Computed values

With DFT-r2SCAN, we obtain for Zr2TaNbN4 (space group P21/m) (2 + 2 superlattice) an average nearest-neighbor distance around Ta (CN = 6) of 2.214 Å and an average nearest-neighbor distance around Nb (CN = 6) of 2.236 Å.